Simulation summary

C₆H₅N₃O₃ [P2₁/c]
functional: r2SCAN+rVV10
hull distance: 482 meV/atom
cohesive energy Ec: 4.85 eV per atom
ρ_calc: 1.62 g/cm^3